We ran HISS on a regular Si-Si bond with added N near the SiO₂/Si(001) interface (model 2) (1.9 Å into the Si from interface 1) (remark: one site in one model; the defect moves or rebonds away from this site; not checked against measurements) and found that its passivation energy E_pass vs. molecular N₂ (E_F = E_v + E_g/2 of Si, exothermic if negative) is -1.43 eV and its energy of the passivation reaction consuming NH₃ and liberating 3/2 H₂, for a Fermi level in the middle of the Si gap (negative values exothermic) is -0.21 eV.